HSE06 run on hexagonal SrHOCl (P6_3mc) finished: formation energy per atom = -2.24 eV atom⁻¹